With r2SCAN meta-GGA, we obtain for B2 ScP a DOS within ~0.2 eV of EF of 0.475 states/eV per atom.
With rSCAN, we obtain for ordered Hg0.2Mg0.8S [I-4, #82] (remark: doubtful: it includes the strain energy of another functional's geometry) a formation enthalpy of -1.39 eV/atom.
Calculations on RuCo2GeSi2 [Amm2, #38] (+2% uniaxial strain along [001], other dimensions held) with DFT (PBEsol) yield a degree of spin polarisation around EF of -32.28 %, a max. atomic spin moment ms of 0.708 μ_B, a strain energy of 3.897 meV atom⁻¹ and a σ (uniaxial, tension positive) of 5.495 GPa.
Calculations on ScMn3Cu12 [P4/mmm, #123] with MACE-MPA-0 (machine-learned potential) (remark: not the ground state) yield a bulk modulus B0 of 119 GPa.